{"compound": "alpha-aluminum(III) oxide", "system": "Ca–Y defect pair (Ca_Al–Y_Al), charge 0, spin 1/2, about C1 symmetry, nucleus: O with 3 Al at 1.87 to 1.98 Å and 1 Ca at 2.47 Å, with the most spin", "method": "r2SCAN on HSE06 geometries", "¹⁷O C_Q [MHz]": -8.23, "spin-up minus spin-down electron count in the atom's Voronoi cell [electrons]": 0.541}
{"compound": "monoclinic zirconium(IV) oxide", "system": "Hf–Ti defect pair (Hf_Zr–Ti_Zr), charge -1, spin 1/2, about C1 symmetry, nucleus: O with 1 Ti at 2.03 Å and 2 Zr at 2.04 to 2.11 Å, 2.03 Å from the atom with the most spin", "method": "r2SCAN on HSE06 geometries", "¹⁷O C_Q [MHz]": -1.08, "spin-up minus spin-down electron count in the atom's Voronoi cell [electrons]": 0.012}
{"compound": "monoclinic hafnium(IV) oxide", "system": "Ti–Li defect pair (Ti_Hf–Li_i), charge -1, spin 1, about C1 symmetry, nucleus: O with 3 Hf at 2.09 to 2.18 Å and 1 Ti at 2.19 Å, 2.19 Å from the atom with the most spin", "method": "DD-PBE0 on HSE06 geometries", "remark": "the sign means little, as η is near 1", "¹⁷O C_Q [MHz]": -0.48}